Calculated properties

HSE06 predicts that SrCaO4 (C2/m) has a formation enthalpy of -1.93 eV per atom.
r2SCAN predicts that Sc2Co3Ge (P63/mmc) has an atomic volume of 13.7 Å3/atom.